Calculated properties

Within PBEsol+D3(BJ), Mg at the In position (6-fold site) in Ga2In2S3Te [Pm, No. 6] (1 of 8 replaced) (remark: doubtful: it includes the strain energy of another functional's geometry) is found to have a substitution energy E_sub of -0.60 eV.

Within HSE, Te at the As position in AsMg2P3Si2 [C2, No. 5] (1 of 8 replaced) is found to have a substitution energy E_sub of 1.25 eV.

As at the N position (site 1 of 4) in CHf4N4Zr [I4mm, No. 107] (1 of 20 replaced) was studied in TM (remark: doubtful: it includes the strain energy of another functional's geometry), where its substitution energy E_sub equals 4.99 eV.

Ge at the Sb position in a sheet of SbScSe3 (1 of 4 replaced) was studied in SOGGA, where its substitution energy E_sub equals 0.22 eV.

Within HSE, Se substituting for P (site 5 of 5) in Al6P5Sb [P3m1] (1 in 15) is found to have a substitution energy E_sub of 0.85 eV.

Al at the Ga position in Ba2GaSn6 [Fm-3m, No. 225] (1 of 4 replaced) was studied in vdW-DF-cx (remark: doubtful: it includes the strain energy of another functional's geometry), where its substitution energy E_sub equals 0.10 eV.

In at the Ga position in GaPd2RhSc4 [R-3m, No. 166] (1 of 4 replaced) was studied in r²SCAN+SOC, where its substitution energy E_sub equals 0.45 eV.

Within r²SCAN, Sb at the P position (next to 1 B) in Al2AsBP2 [P3m1, No. 156] (1 of 18 replaced) is found to have a substitution energy E_sub of 2.24 eV.

Within PET-OMat-S (machine-learned potential), Hg at the Al position (site 2 of 3) in Al3In2N6Sc [Cm, No. 8] (1 of 9 replaced) is found to have a substitution energy E_sub of 6.06 eV.

Zr at the vanadium position in Cr3Si-type NiV3 (1 of 24 replaced) was studied in PET-MAD-S 1.6 (machine-learned potential), where its substitution energy E_sub equals 1.04 eV.

Within PET-OMat-S (machine-learned potential), Cl at the Te position (3-fold site) in Sb2SnTe4 [R-3m, No. 166] (1 of 16 replaced) (remark: doubtful: it includes the strain energy of another functional's geometry) is found to have a substitution energy E_sub of -0.62 eV.

Within HSE, Li at the Ti position in L12 Pd3Ti [Pm-3m, No. 221] (1 of 8 replaced) (remark: doubtful: it includes the strain energy of another functional's geometry) is found to have a substitution energy E_sub of 0.50 eV.

Y at the Sc position in C15 Ni2Sc (1 of 8 replaced) was studied in MACE-MPA-0 (machine-learned potential), where its substitution energy E_sub equals 0.40 eV.

Te at the Br position in a sheet of BrCaO (1 of 8 replaced) was studied in r²SCAN, where its substitution energy E_sub equals 3.11 eV.

Within OFR2, Ag at the Au position in Au2Ge2La [I4/mmm, No. 139] (1 of 10 replaced) (remark: doubtful: it includes the strain energy of another functional's geometry) is found to have a substitution energy E_sub of 0.24 eV.

Within MS0, Er at the Cd position in B1 CdO (1 of 16 replaced) (remark: doubtful: it includes the strain energy of another functional's geometry) is found to have a substitution energy E_sub of -6.08 eV.